First-principles data

DFT-HSE06 gives a (100)-oriented surface of monoclinic SnSeTe in C2/m, monoclinic (5.8 Å film) (remark: doubtful) a theoretical smallest direct gap of 0.644 eV.
N12-SX predicts that a (110)-oriented surface of cubic AlAuScLi in F-43m, cubic (4.5 Å film) has a theoretical smallest direct gap of 0.230 eV.